Simulation summary

formula	symmetry	case	functional	lowest direct Eg^QP (G0W0 from r2SCAN) [eV]	r2SCAN-based G0W0 direct–fundamental gap difference [eV]
BeHgTe2	I-42d	start: r²SCAN	G0W0@r2SCAN	2.08	0.00